Computed values

| Formula | Symmetry | Method | D(E) averaged from about 0.4 eV below to about 0.4 eV above E_F [states/eV per atom] | Energy relative to the Pm ordering [meV/atom] |
|---|---|---|---|---|
| SrCaAgMg | P-1 | GGA-PBEsol | 0.744 | -19.51 |